Calculated properties

When the reaction Ru(tmm)(CO)3 → C7H5O3Ru* + H* (by C-H scission; Ru(tmm)(CO)3 = tricarbonyl(trimethylenemethane)ruthenium) at a full inhibitor layer of 1,3-dimethylimidazol-2-ylidene (bound by IMe → C5H7N2* + ½ H2; 3.8 per nm²), less one molecule per cell, on bare Ru(0001) (1.57 nm² cell, gas at 10 Pa) is calculated with transition-state theory on optB88-vdW//r²SCAN+rVV10 (remark: not checked against measurements; assumes that the H is carried off; the top may be a constrained point on the way into the layer; with estimated vibrations), the log₁₀ of the net reaction rate per surface site (s⁻¹) at 150 °C, side reactions ignored is -0.9, the log₁₀ of the net reaction rate per surface site (s⁻¹) at 250 °C, side reactions ignored is -1.0 and the log₁₀ of the net reaction rate per surface site (s⁻¹) at 350 °C, side reactions ignored is -1.0.
When the reaction O-H* + Ru(tmm)(CO)3 → O-Ru(CO)3(tmm·H)* (Ru(tmm)(CO)3 = tricarbonyl(trimethylenemethane)ruthenium) at a full inhibitor layer of 1,3-diisopropylimidazol-2-ylidene (bound by IiPr + H* → C9H17N2*; 0.7 per nm²) on SiOCH, modeled as methylated amorphous SiO2 with 2.8 Si-CH3 and 1.4 OH per nm² (1.45 nm² cell, gas at 10 Pa) is calculated with transition-state theory on HSE06-D3(BJ)//r²SCAN+rVV10 (remark: not checked against measurements; one patch of a glass that a learned potential made; the slab may have a lower form; with estimated vibrations), the common logarithm of the forward reaction rate coefficient (per second, from the adsorbed state) at 250 °C is -13.8.
When tris(methylcyclopentadienyl)yttrium adsorbed on a full inhibitor layer of butanethiol (bound by BuSH + OH* → C4H9S* + H2O; 3.3 per nm²) on amorphous HfO2 with 6.7 OH/nm² (1.19 nm² cell) is calculated with rev-vdW-DF2//r²SCAN+rVV10 (remark: not checked against measurements; crowded by its periodic images; one patch of a glass that a learned potential made), the molecular adsorption energy (negative if bound) is -0.83 eV.
We ran transition-state theory on rev-vdW-DF2//r²SCAN+rVV10 on tetrakis(dimethylamido)hafnium adsorbed on a full inhibitor layer of aniline (bound by aniline → C6H6N* + ½ H2; 2.7 per nm²), less one molecule per cell, on clean W(110) (1.48 nm² cell, gas at 10 Pa) (remark: not checked against measurements; with estimated vibrations) and found that its lg θeq for molecular adsorption at 250 °C, with no reactions considered is -7.7.
When the reaction [C4H9S]* + Ru(EtCp)2 → EtCp* + [C4H9S]Ru(EtCp) (Ru(EtCp)2 = bis(ethylcyclopentadienyl)ruthenium) at a full inhibitor layer of butanethiol (bound by BuSH + NH2* → C4H9S* + NH3; 3.4 per nm²), less one molecule per cell, on Si(100)-(2×1), with one NH2 and one H on each dimer, and every NH2 on the same side of the row (1.18 nm² cell) is calculated with HSE06-D3(BJ)//r²SCAN+rVV10 (remark: not checked against measurements; a higher saddle may lie on the way; from a constrained structure, not a true saddle), the ETS relative to the separated reactants is 2.80 eV.
When the reaction [C6H6N]* + CCTBA → [C6H6N]Co2(CO)5(C6H10)* + CO (CCTBA = dicobalt hexacarbonyl tert-butylacetylene) at a full inhibitor layer of aniline (bound by aniline → C6H6N* + ½ H2; 4.5 per nm²), less one molecule per cell, on clean TiN (100) facet (1.78 nm² cell, gas at 10 Pa) is calculated with transition-state theory on optB88-vdW//r²SCAN+rVV10 (remark: not checked against measurements; from a constrained structure, not a true saddle; the final products' energy is unknown; with estimated vibrations), the log₁₀ of the net reaction rate per surface site (s⁻¹) at 150 °C, side reactions ignored is -23.1, the log₁₀ of the net reaction rate per surface site (s⁻¹) at 250 °C, side reactions ignored is -19.1 and the log₁₀ of the net reaction rate per surface site (s⁻¹) at 350 °C, side reactions ignored is -16.4.
We ran r²SCAN+rVV10 on the reaction Mo(CO)6 → Mo(CO)5* + CO* on bare NiSi(010) surface, indexed in Pnma with b as the shortest axis (1.13 nm² cell) (remark: the slab has a lower form) and found that its Mo–C separation at the saddle point for the bond that breaks is 2.10 Å and its lower bound on ν_imag of the transition state is 50 cm^-1.
When the reaction Ru(chd)(CO)3 → Ru(chd)(CO)2* + CO* (Ru(chd)(CO)3 = tricarbonyl(1,3-cyclohexadiene)ruthenium) at a full inhibitor layer of pyridine (bound by pyridine → C5H4N* + ½ H2; 4.7 per nm²), less one molecule per cell, on bare Cu(111) (1.48 nm² cell) is calculated with r²SCAN+rVV10 (remark: an unconfirmed saddle; the inhibitors move aside, over an unknown barrier), the Bader charge on the reacting Ru atom in the transition state is 0.64 e and the Bader charge on the reacting C atom in the transition state is 0.74 e.
We ran transition-state theory on rev-vdW-DF2//r²SCAN+rVV10 on the reaction O-H* + Hf(NMe2)4 → O-Hf(NMe2)3* + HNMe2 (Hf(NMe2)4 = tetrakis(dimethylamido)hafnium) at a full inhibitor layer of bis(dimethylamino)dimethylsilane (bound by SiMe2(NMe2)2 + H* → SiC4H12N* + C2H7N; 2.8 per nm²), less one molecule per cell, on native cobalt oxide, modelled as wurtzite CoO(0001) with 5.7 bridging OH/nm² (1.40 nm² cell, gas at 10 Pa) (remark: not checked against measurements; from a constrained structure, not a true saddle; this method nearly closes the oxide's gap; with estimated vibrations) and found that its log₁₀ of the net reaction rate per surface site (s⁻¹) at 150 °C, side reactions ignored is -5.9, its log₁₀ of the net reaction rate per surface site (s⁻¹) at 250 °C, side reactions ignored is -5.8 and its log₁₀ of the net reaction rate per surface site (s⁻¹) at 350 °C, side reactions ignored is -5.7.
We ran RPBE//r²SCAN+rVV10 on the reaction Hf(NO3)4 → HfN2O7* + NO2* + NO3* (in which further bonds part too) on clean c-TaN(100), distorted (1.54 nm² cell) (remark: not checked against measurements; a structure isn't fully relaxed; its electronic state is in doubt; other bonds change too; the ideal slab's distortion is peculiar to this cell) and found that its ΔE_rxn (separated reactants → adsorbed products) is -10.39 eV.
When the reaction RuCp2 → C10H9Ru* + H* (by C-H scission; RuCp2 = bis(cyclopentadienyl)ruthenium) on disordered RuO2 on Ru(0001) with an OH density of 3.8 nm⁻² (ruthenium native-oxide model) (1.57 nm² cell) is calculated with optB88-vdW//r²SCAN+rVV10 (remark: r2SCAN+rVV10 missed its lab check on barriers; a higher saddle may lie on the way; a lower path may exist; its electronic state is in doubt; one patch of a glass that a learned potential made), the reaction barrier from the adsorbed state is 1.97 eV and the ETS relative to the separated reactants is 0.85 eV.
We ran r²SCAN+rVV10 on the reaction Ru(CO)3(tmm·H)* + H2 → Ru(CO)2(tmm·H)(H2)* + CO on amorphous MoO3 with 4.1 OH per nm² (a model of molybdenum's native oxide), carrying the product of O-H* + Ru(tmm)(CO)3 → O-Ru(CO)3(tmm·H)* (1.46 nm² cell) (remark: one patch of a glass that a learned potential made) and found that its newly formed Ru-H bond length in the product is 1.79 Å.